Crystal & Space group & System & Method & Remark & Result \\
\hline
aqueous conversion of [Mn(NH3)3(H2O)3]²⁺ (octahedral, sextet) to [Mn(NH3)3(H2O)]²⁺ (tetrahedral, sextet) & - & balanced by liquid water & ωB97M-V/SMD//B3LYP-D4 with no outer waters & not checked against measurements & standard Gibbs energy change at 25 °C 21.3 kJ/mol \\
Zr-substituted anatase TiO₂ (3 Zr on Ti sites per 8 formula units) & - & one quasi-random cell, stress-free, space group P2, the ideal anatase cell's axes a ≤ b, single domain at 0 K and fixed strain & r2SCAN+rVV10 with PBEsol's Born charges and ε∞ & this method missed its lab check; a very soft mode makes the permittivity uncertain along one axis; the cell is polar, so this may be a frozen ferroelectric's response & mean static permittivity 88.0; static permittivity along a 117; static permittivity along b 117; static permittivity along c 29.6 \\
β-Si₃N₄(0001) surface terminated with 6.0 NH₂ and 6.0 NH per nm² & - & band of the Si-N stretch of NH2 bonded to Si (mixed with the motion of the slab's own bonds; 2 modes per cell) at the reacting site before the step N-H* + SiMe2(NMe2)2 → N-SiMe(NMe2)2* + CH4, 1.5 nm² cell & PBEsol & such values missed their lab check in r2SCAN+rVV10 & harmonic wavenumber (intensity-weighted mean) 826 cm-1 \\
Ru(C₂H₅)Cl(CO)₃* → Ru(C₂H₄)Cl(CO)₃* + H* on the Al-terminated RuAl(100) surface & - & - & rev-vdW-DF2 & this method missed its lab check & activation barrier from the adsorbed reactant 1.59 eV \\
amorphous InGaZnO₄ (a-InGaZnO₄) & - & O atom (bonded to 2 In and 1 Ga; 2.83 Å from the defect) at an O vacancy holding one H (charge -1; as H on metal; the missing O was bonded to 3 In and 1 Zn; nearest metals Zn at 1.6 Å, In at 1.9 Å, In at 2.4 Å, In at 2.4 Å and Ga at 3.5 Å) & HSE06 on r2SCAN geometries & such values missed their lab check; a learned potential made the glass; metals trap two of the electrons, and in HSE06 such forms are almost never as stable as charge +1 & quadrupole coupling C_Q of ¹⁷O 5.74 MHz \\
zincblende Si₀.₅Ge₀.₅ & F4̄3m, cubic & silicon vacancy next to phosphorus on the germanium site, an ordered alloy, charge -2, spin 1/2, about Cs symmetry, nucleus: P with 3 Si at 2.30 Å, part of the defect, 3.66 Å from the atom with the most spin & HSE06 & the isotropic part lacks core polarization & principal ³¹P hyperfine value (smallest in size) -7.95 MHz; principal ³¹P hyperfine value (middle in size) -8.89 MHz; principal ³¹P hyperfine value (largest in size) -9.89 MHz \\
α-gallium nitride & - & chromium on the gallium site, net spin 3 μB at charge 0 and 4 μB at charge -1 & HSE06 & from an extrapolated curve; such barriers missed their lab check, and real ones can be far lower & classical capture barrier from the configuration-coordinate curves (hole capture at charge -1) 1.69 eV \\
F-terminated α-Al₂O₃(0001) (10.2 F/nm²) & - & reaction AlCl2* + F* → Al vacancy + AlFCl2(g) at a top Al atom (originally bonded to 3 F and 3 O), in a rebuilt form of the surface, 1.37 nm² cell & HSE06-D3(BJ)//r2SCAN+rVV10 & not checked against measurements; a state may be metastable; the starting site has a lower form; the surface has many rebuilt forms, and lower ones may exist & desorption energy of the etch product 4.74 eV \\